First-principles data

When MnPd (P4/mmm, #123) ((001) biaxial strain, ε = +2%) is calculated with DFT-LDA (remark: not the ground state; doubtful), the strain energy per atom is 3.787 meV atom⁻¹.
We ran r²SCAN on In3Ga3P2As4 (P3m1) (+1.6% biaxial strain in the (11-20) plane) and found that its strain energy per atom is 5.206 meV atom⁻¹ and its average in-plane normal stress (+ tensile, − compressive) is 2.177 GPa.
When Cu3Au-type PdCu3 (-3% [111] uniaxial strain) is calculated with MEAM (force field), the strain energy per atom is 7.042 meV atom⁻¹ and the uniaxial stress (+ tensile, − compressive) is -6.130 GPa.
We ran GGA-PBEsol on SrLaAgSe3 (C2/m, #12) ((010) biaxial strain, ε = -0.75%) and found that its strain energy per atom is 0.782 meV atom⁻¹ and its average in-plane normal stress (+ tensile, − compressive) is -0.606 GPa.
When TiSiO4 (titanium orthosilicate) (I4_1/a, #88) (+1.5% [110] uniaxial strain) is calculated with GGA-PBEsol, the strain energy per atom is 1.521 meV atom⁻¹ and the uniaxial stress (+ tensile, − compressive) is 3.916 GPa.
When Ta2WMo6 (C2/m, #12) (-1% [001] uniaxial strain) is calculated with EAM (force field), the strain energy per atom is 1.516 meV atom⁻¹ and the uniaxial stress (+ tensile, − compressive) is -3.014 GPa.
When Tl2RhF6 (Fm-3m, #225) (uniaxial ε_[110] = -3%, ε_⊥ = 0) is calculated with PET-OMat-S (machine-learned potential), the strain energy per atom is 1.271 meV atom⁻¹ and the uniaxial stress (+ tensile, − compressive) is -0.776 GPa.
We ran PET-OMAD-S (machine-learned potential) on MgZnO2 (P3m1, #156) (-1.5% [11-20] uniaxial strain) and found that its strain energy per atom is 0.985 meV atom⁻¹ and its uniaxial stress (+ tensile, − compressive) is -1.797 GPa.